Q: What does r²SCAN give for a sulfur dopant on a chlorine site (SCl) (14-fold site) in YH<sub>6</sub>Cu<sub>3</sub>O<sub>6</sub>Cl<sub>3</sub> (P-3m1) (1 in 6) (remark: not the ground state; doubtful)?
A: The calculated widest gap in the density of states around E<sub>F</sub> is 2.073 eV and the calculated gap between the highest occupied and lowest unoccupied levels is 0.000 eV.

Task: estimate the r2SCAN0 result for ordered PbS<sub>0.625</sub>Se<sub>0.375</sub> (P-1).
Answer: calculated widest gap in the density of states around E<sub>F</sub> 1.589 eV and calculated gap between the highest occupied and lowest unoccupied levels 1.589 eV